Simulation summary

formula; symmetry; theory; mean atomic volume [Å3/atom]
trigonal Bi2Ge2Te5; P-3m1; r2SCAN+D4; 32.5
Eu2SeCl2; P-3m1; r2SCAN+rVV10; 27.8